Computed values

r²SCAN gives tetragonal LaYBC2 (100) [No. 107] (11.2 Å thin film) a density of states within about 0.2 eV of the Fermi energy of 0.442 states/eV per atom. PBEsol predicts that K_Sr in tetragonal strontium titanate (1 of 8 replaced) (remark: doubtful) has a total magnetization of the cell of 0.419 μ_B and a maximum site-projected spin moment of 0.025 μ_B. rev-vdW-DF2 predicts that the (10-10) surface of HfPdSi [P-62m] (13.2 Å film) (remark: doubtful: it includes the strain energy of another functional's geometry) has a surface formation energy of 2.21 J/m^2. HSE06 gives a thin film exposing the (001) face of MgRhZn (thickness ≈ 14 Å, indices referred to the ordered cell, Ag substituted for the outermost Mg) a density of states within about 0.2 eV of the Fermi energy of 0.227 states/eV per atom. MACE-MPA-0 (machine-learned potential) gives Ag substituting for Sn in alpha-SnO [P4/nmm] (1 in 16) (remark: doubtful: it includes the strain energy of another functional's geometry) an energy of substitution of 2.16 eV. LDA predicts that a neutral In interstitial in In3Se2S2 [R3m] (28-atom cell, from the pure elements) (remark: doubtful: it includes the strain energy of another functional's geometry) has a formation energy E_f of -0.51 eV. PET-MAD-S 1.6 (machine-learned potential) gives trigonal InAl2PSb2 (11-20) [No. 156] (10.7 Å thin film) a surface formation energy of 0.47 J/m^2. PBEsol+D3 predicts that a thin film exposing the (10-10) face of Li3LaAs2 (approximately 11 Å thick) has an ionization energy of 3.87 eV. r²SCAN gives BaCu2Al3 [P6/mmm] a density of states within about 0.4 eV of the Fermi energy of 0.340 states/eV per atom. DSH predicts that Cd substituting for Zn in Mg5ZnO6 [P4/mmm] (1 in 4) has a theoretical largest energy gap near the Fermi level of 5.875 eV and a theoretical HOMO-LUMO gap of 5.875 eV. r2SCAN+rVV10 predicts that rhombohedral V3Ru3Ga2 [No. 160] (remark: doubtful: it includes the strain energy of another functional's geometry) has a formation enthalpy of -0.44 eV atom⁻¹. PBEsol predicts that Sn_Pd in trigonal Pd6S [No. 163] (1 of 36 replaced) has a density of states within about 0.4 eV of the Fermi energy of 0.608 states/eV per atom. AM05 gives Ge_In in tetragonal Au2InAl3 [No. 115] (1 of 4 replaced) (remark: doubtful: it includes the strain energy of another functional's geometry) an energy of substitution of 0.30 eV. r²SCAN gives orthorhombic Sc3NiCu2 (010) [No. 65] (20.2 Å thin film) an average nearest-neighbour interatomic distance of 2.698 Å, an extent of the slab's atomic coordinates along the surface normal of 18.01 Å and a shortest interatomic distance of 2.618 Å. r2SCAN+rVV10 predicts that the (0001) surface of Co3PtNi3 [P63/m] (6.1 Å film) has a density of states within about 0.2 eV of the Fermi energy of 1.064 states/eV per atom, a spin polarization near the Fermi level of -69.57 % and a maximum site-projected spin moment of 2.117 μ_B. r2SCAN+SOC predicts that Sb substituting for Ti in CaTi2O4 [Cmcm] (1 in 12) has a density of states within about 0.4 eV of the Fermi energy of 0.383 states/eV per atom. r²SCAN predicts that Pd substituting for Rh in NbRh [P4/mmm] (6.25% Pd) has a lattice parameter along the a axis of 2.849 Å, a c of 3.860 Å, an avg. dopant–NN distance (12 neighbors) of 2.829 Å and a volume change per atom of 0.174 %. r²SCAN predicts that BaLu2NiO5 [Immm] has a total magnetic moment per atom of 0.22 μ_B/atom. r²SCAN predicts that a (010) film of Pd8AgZn2 (about 10 Å thick (on the ordered crystal's own axes), with Ni for the outermost Pd) (remark: doubtful: the cells may differ in a second way, such as a distortion that only some of them made, so their differences needn't come from the stated change) has a workfunction of 4.63 eV. r²SCAN gives a thin film exposing the (001) face of Hf2Pd2Au (ca. 10 Å thick, in the ordered crystal's own setting) a density of states within about 0.2 eV of the Fermi energy of 0.624 states/eV per atom. PBEsol+DMFT gives cubic NiSeS (001) [No. 198] (5.7 Å thin film) a largest screened d-shell local moment in the paramagnetic phase of 0.800 μ_B, a largest instantaneous d-shell moment m_inst of 1.138 μ_B and a quasiparticle mass renormalization of 3.563. PBEsol gives neutral Ru_W in tetragonal WRu5Si4 [No. 123] (40-atom supercell, elemental reference states) a formation energy E_f of 0.06 eV. r²SCAN predicts that neutral H_i in monoclinic LiScAs2O7 [No. 5] (simulation box of 33 atoms) has a theoretical largest energy gap near the Fermi level of 2.005 eV and a theoretical HOMO-LUMO gap of 1.038 eV. r²SCAN predicts that a (10-10) slab of hexagonal BaIrO3 (barium iridate) [No. 186] (9.9 Å thin film) has a workfunction of 2.92 eV.